Calculated properties

0.25 ML O(hcp)/Ru(0001)-(2×2), Br atom (bonded to 3 Ru of the surface; one of 2 alike) of reacted Br2 (split into 2 × Br (on Ru)), coverage 0.99 × 10¹⁴ cm⁻²
functional: r2SCAN ΔSCF on r2SCAN+rVV10 geometries
remark: not checked against measurements; other products may be lower
core-level Br 3d5/2 binding-energy shift (relative to Br bonded to Br in gaseous Br2, after adding the adsorbate-free surface's work function): -3.37 eV
initial-state part of the Br 3d5/2 shift (relative to Br bonded to Br in gaseous Br2, after adding the adsorbate-free surface's work function): 0.07 eV
final-state (screening) part of the Br 3d5/2 shift (relative to Br bonded to Br in gaseous Br2, after adding the adsorbate-free surface's work function): -3.44 eV